Simulation summary

[r²SCAN] BaGa₆Zn₂ (space group P4/mmm), substitutional Li impurity at the Ga site (10-fold site), 1 in 24: density of states within about 0.4 eV of the Fermi level = 0.308 states/eV per atom
[HSE06] N₆NbTa₂V₃ (space group P6̄), neutral vacancy on the N sublattice, 36-atom cell: density of states within about 0.4 eV of the Fermi level = 0.216 states/eV per atom
[optB88-vdW] AsCNbTi (space group P3̄m1), substitutional N impurity at the C site (next to 6 Nb), 1 in 8: density of states within about 0.4 eV of the Fermi level = 0.313 states/eV per atom
[HSE06] Rh2NiGa3 (space group P4/mmm), Sn substituting for Ga (14-fold site), 1 in 12: density of states within about 0.4 eV of the Fermi level = 0.307 states/eV per atom
[r²SCAN] D019 Ti3In (space group P63/mmc), Zn substituting for In, 1 in 6: density of states within about 0.4 eV of the Fermi level = 1.157 states/eV per atom
[r2SCAN+rVV10] FeNbRh₆ (space group P4/mmm), substitutional Mn impurity at the Fe site, 1 in 4: density of states within about 0.4 eV of the Fermi level = 0.776 states/eV per atom, spin polarisation near the Fermi level = 7.37 %, net spin moment of the cell = 15.84 μB, largest spin moment on one atom = 3.923 μB
[GGA-PBEsol] MoSiC2 (space group P-4m2), neutral Si-on-Mo antisite, 32-atom cell: density of states within about 0.4 eV of the Fermi level = 0.600 states/eV per atom
[HSE12s] GeTi₂ (space group I4/mmm): density of states within about 0.4 eV of the Fermi level = 0.793 states/eV per atom
[GGA-PBEsol] Sr5InGe2 (space group Fmmm), Al substituting for In, 1 in 4: density of states within about 0.4 eV of the Fermi level = 0.765 states/eV per atom
[GGA-PBEsol] In₃Pd₂PtTi₃ (space group P6̄2m): density of states within about 0.4 eV of the Fermi level = 0.712 states/eV per atom, spin polarisation near the Fermi level = 2.43 %, largest spin moment on one atom = 0.311 μB
[MVS] Ag₆Al (space group R3̄), neutral Ag antisite on the Al site, 28-atom cell: density of states within about 0.4 eV of the Fermi level = 0.264 states/eV per atom
[LDA] Cu₂MnRh₅ (space group I4/mmm): density of states within about 0.4 eV of the Fermi level = 1.149 states/eV per atom, spin polarisation near the Fermi level = 21.81 %, largest spin moment on one atom = 2.522 μB
[OFR2] L12 GeNi₃, substitutional Sb impurity at the Ni site, 4.17% Sb: density of states within about 0.4 eV of the Fermi level = 0.645 states/eV per atom
[HSE06] Pd3Te2 (space group Cmcm), Pt substituting for Pd (9-fold site), 16.7% Pt: density of states within about 0.4 eV of the Fermi level = 0.385 states/eV per atom
[WC] AsIn₂N (space group Pmc2₁): density of states within about 0.4 eV of the Fermi level = 0.089 states/eV per atom
[LDA] InNb₆Ru (space group Pm3̄): density of states within about 0.4 eV of the Fermi level = 0.817 states/eV per atom
[GGA-PBEsol] CrB-type NbB (space group Cmcm), Ir substituting for Nb, 1 in 14: density of states within about 0.4 eV of the Fermi level = 0.328 states/eV per atom
[r2SCAN+rVV10] Cu₂O₄Y (space group C2/c), substitutional Cd impurity at the Cu site, 1 in 8: density of states within about 0.4 eV of the Fermi level = 0.125 states/eV per atom, spin polarisation near the Fermi level = 53.48 %, net spin moment of the cell = 2.999 μB, largest spin moment on one atom = 0.576 μB
[GGA-PBEsol] AgMg₄Pt₂ (space group R3̄m), neutral vacancy on the Ag sublattice, 28-atom cell: density of states within about 0.4 eV of the Fermi level = 0.331 states/eV per atom
[r2SCAN+SOC] B₂GaMg₂Rh₅ (space group P4/mbm), substitutional Sn impurity at the Ga site, 1 in 4: density of states within about 0.4 eV of the Fermi level = 0.252 states/eV per atom
[GGA-PBEsol] Br₂I₄NbRb₂ (space group C2/m): density of states within about 0.4 eV of the Fermi level = 0.735 states/eV per atom
[GGA-PBEsol] CuNi₄Ti (space group F4̄3m), neutral vacancy on the Cu sublattice, 24-atom cell: density of states within about 0.4 eV of the Fermi level = 0.804 states/eV per atom
[r²SCAN] AlGaNb₆ (space group Pm3̄), neutral vacancy on the Nb sublattice, 32-atom cell: density of states within about 0.4 eV of the Fermi level = 1.057 states/eV per atom
[LDA] Al₂Ru₄TaTi (space group P4/mmm), neutral vacancy on the Al sublattice (site 2 of 2), 32-atom cell: density of states within about 0.4 eV of the Fermi level = 0.715 states/eV per atom
[r²SCAN] Ca2Pt4AuSn3 (space group C222), Cd substituting for Sn (5-fold site), 1 in 9: density of states within about 0.4 eV of the Fermi level = 0.391 states/eV per atom
[HSE06] Ag₃Al₄InLa₂ (space group P4̄m2), neutral vacancy on the Ag sublattice (5-fold site), 30-atom cell: density of states within about 0.4 eV of the Fermi level = 0.400 states/eV per atom
[r²SCAN] theta-MnN (space group I4/mmm), substitutional In impurity at the Mn site, 1 in 16: density of states within about 0.4 eV of the Fermi level = 0.290 states/eV per atom, spin polarisation near the Fermi level = 1.51 %, net spin moment of the cell = 4.144 μB, largest spin moment on one atom = 3.582 μB
[r²SCAN] MoRuGe2 (space group P21): density of states within about 0.4 eV of the Fermi level = 0.636 states/eV per atom, energy of mixing from RuGe and MoGe in the P213 structure = 26.54 meV/atom
[r2SCAN+D3(BJ)] MoS₃TeV (space group P6̄m2), substitutional Re impurity at the Mo site (next to 6 S), 1 in 6: density of states within about 0.4 eV of the Fermi level = 0.415 states/eV per atom, spin polarisation near the Fermi level = -26.37 %, net spin moment of the cell = 5.159 μB, largest spin moment on one atom = 0.872 μB
[rVV10] Hf₃Se₇Te₃Zr₂ (space group P3m1), substitutional P impurity at the Se site (site 6 of 7), 1 in 21: density of states within about 0.4 eV of the Fermi level = 0.222 states/eV per atom
[LDA] D022 Al₃Ta, substitutional Nb impurity at the Ta site, 1 in 9: density of states within about 0.4 eV of the Fermi level = 0.181 states/eV per atom
[GGA-PBEsol] VZn₇ (space group Fm3̄m), substitutional Ga impurity at the Zn site (next to 12 Zn), 1 in 28 (remark: doubtful): density of states within about 0.4 eV of the Fermi level = 0.434 states/eV per atom, spin polarisation near the Fermi level = -7.00 %, net spin moment of the cell = 1.022 μB, largest spin moment on one atom = 0.819 μB